First-principles data

[rVV10] Ta2NbWS8 (Pmm2), substitutional arsenic on the sulfur site (site 4 of 4), 1 in 32: near-Fermi-level density of states (DOS, window half-width ≈ 0.4 eV) = 0.593 states/eV per atom
[MS-PBEl] Ga2BAs3(100) slab (I-4m2), 3.8 Å film: calculated bandgap energy = 1.29 eV